First-principles data

1. InZn₂Au₂ (I4/mmm, tetragonal), neutral Au on the Zn site (Au(Zn)), 25 atoms per supercell: r2SCAN electronic DOS in a window of about ±0.4 eV centered on the Fermi energy 0.318 states/eV per atom
2. L12 Pt₃Ti, Zr-for-Pt substitution (Zr(Pt)), doped with 8.33% zirconium: HSE06 electronic DOS in a window of about ±0.4 eV centered on the Fermi energy 0.516 states/eV per atom
3. ZnAg₂Sr₅ (Fmmm, orthorhombic), Y-for-Sr substitution (Y(Sr)) (9-fold site), sublattice concentration 1/20: HSE12s electronic DOS in a window of about ±0.4 eV centered on the Fermi energy 0.728 states/eV per atom
4. CuLaBaS₃ (Pnma, orthorhombic), Zn-for-Cu substitution (Zn(Cu)), sublattice concentration 1/8: HSE06 calculated width of the largest electronic gap close to EF 1.876 eV, calculated ε(lowest unoccupied) − ε(highest occupied) 0.000 eV
5. SnIrCa (P6̄2m, hexagonal): r2SCAN+SOC electronic DOS in a window of about ±0.2 eV centered on the Fermi energy 0.487 states/eV per atom
6. MoTa₂Zr₂C₅ (Imm2, orthorhombic): PBEsol (remark: without LO-TO splitting) highest optical phonon frequency at Γ 657 1/cm
7. IrBa (P6₃/mmc, hexagonal): PBEsol volume per atom 36 Å³ per atom
8. Pd₂Sb (Cc, monoclinic), Ge-for-Sb substitution (Ge(Sb)) (9-fold site), sublattice concentration 1/12: r2SCAN substitution energy E_sub 0.0 eV
9. Bi₅Sb₇, (010) thin film, ~13 Å thick ({11-20} of the parent hexagonal lattice): HSE06 calculated lowest direct band-gap energy E_dir 0.542 eV
10. SrZn5 (P6/mmm), Zr substituting for Sr, 1 in 6: SOGGA (remark: doubtful: it includes the strain energy of another functional's geometry) substitution energy E_sub 0.4 eV
11. AuMnO₃ (P2₁/m, monoclinic), neutral O vacancy (V(O)) (next to 1 Au and 2 Mn), 30 atoms per supercell: PBEsol (remark: not the ground state; doubtful: it relaxed to a cell whose proportions differ from the given one's by over 8%) net spin magnetisation per cell 21.96 μB, largest local magnetic moment (spin contribution) 3.275 μB
12. RuO₂ (C2/m, monoclinic): r2SCAN electronic DOS in a window of about ±0.4 eV centered on the Fermi energy 0.592 states/eV per atom
13. MoVPtSe₆ (Cm, monoclinic): rMS-RPBEl (remark: doubtful: it includes the strain energy of another functional's geometry) ΔHf -0.4 eV per atom
14. HgCu₂SiS₃Te (Cm, monoclinic): PBEsol calculated width of the largest electronic gap close to EF 0.301 eV, calculated ε(lowest unoccupied) − ε(highest occupied) 0.301 eV
15. (001)-oriented VZnO₃ surface (P1̄, triclinic), 19.9-Å-thick slab: r2SCAN largest local magnetic moment (spin contribution) 0.816 μB
16. HgInAu₆Mg₄ (P2/m, monoclinic): HSE06 electronic DOS in a window of about ±0.4 eV centered on the Fermi energy 0.215 states/eV per atom